Computed values

Task: estimate the r2SCAN result for Pd₃Bi₂Te₂ [#12].
Answer: shortest Pd–Te bond length 2.62 angstrom and shortest Pd–Bi bond length 2.86 angstrom

Task: estimate the r²SCAN+U result for FrCoAlF6 [Imma].
Answer: shortest Al–F bond length 1.80 angstrom, shortest Co–F bond length 2.01 angstrom and shortest Fr–F bond length 3.08 angstrom

Task: estimate the r2SCAN result for ScNi₂Ge₃ [#139].
Answer: shortest Ni–Ge bond length 2.27 angstrom and shortest Sc–Ge bond length 2.96 angstrom

Q: What does r2SCAN give for Na₃La₂TiS₆ [#12]?
A: The shortest Ti–S bond length is 2.52 angstrom, the shortest Na–S bond length is 2.85 angstrom and the shortest La–S bond length is 2.86 angstrom.

Task: estimate the r²SCAN+U result for CoSb(PO₄)₂ [#2].
Answer: shortest P–O bond length 1.48 angstrom, shortest Co–O bond length 1.92 angstrom and shortest Sb–O bond length 1.95 angstrom

Task: estimate the r²SCAN+rVV10 result for AgAl₅Te₈ [#111].
Answer: shortest Al–Te bond length 2.60 angstrom and shortest Ag–Te bond length 2.76 angstrom

Task: estimate the r²SCAN+rVV10 result for Cs2BeS2 [P21/c].
Answer: shortest Be–S bond length 1.96 angstrom, shortest Cs–Be bond length 3.40 angstrom and shortest Cs–S bond length 3.41 angstrom

Task: estimate the r2SCAN result for Ba2InGe2 [C2/m].
Answer: minimum Ge–Ge interatomic distance 2.50 angstrom, shortest In–Ge bond length 2.78 angstrom and shortest Ba–Ge bond length 3.33 angstrom